Crystal  System  Method  Remark  d_TS(Ru-C), breaking bond [Å]  Absolute value of the transition-state imaginary frequency, frozen slab [cm-1]  Total net Bader charge of the adsorbed species in the TS geometry [e]  ZPE correction to the forward barrier [eV]
reaction Ru(cymene)(chd)* → Ru(chd)* + cymene* on Ru(10-15)  chd: 1,3-cyclohexadiene, cymene: p-cymene  rev-vdW-DF2  the barrier may be far too high, as the path may not begin at the reactant's lowest pose  3.19  11  -0.80  -0.09